Calculated properties

adsorbate-free Cu(100) surface, ordered monolayer of the phosphonic acid C8H19O3P (R-PO(OH)2 → RPO3H* + ½ H2, R = octyl), coverage 5.26 molecules nm⁻², 2 per surface cell; optB88-vdW on rev-vdW-DF2 geometries (remark: not checked against measurements; a proton has passed between the heads, so the equation gives their average form); energy change per molecule on reaction of the gas with the uncoated surface (negative if energy is released): -2.70 eV